First-principles data

r2SCAN with HSE06 band edges + a hydrogenic model with r2SCAN's band mass gives interstitial Mg in 3C-SiC [F-43m] (remark: a lower state may be missing) a transition level ε(2+/+) measured from the VBM of 2.06 eV, a transition level ε(2+/+) measured down from the CBM of 0.17 eV, a transition level ε(+/0) measured from the VBM of 2.19 eV and a transition level ε(+/0) measured down from the CBM of 0.04 eV.

HSE06 hybrid DFT predicts that the point defect Cu_In in In3AlAs4 [P-43m] (atomically ordered alloy) (remark: spin-orbit coupling matters here, and is left out; less sure for a partly filled d or f shell; this method missed its lab check) has a transition level ε(−/2−) measured from the VBM of 0.67 eV and a transition level ε(−/2−) measured down from the CBM of 0.37 eV.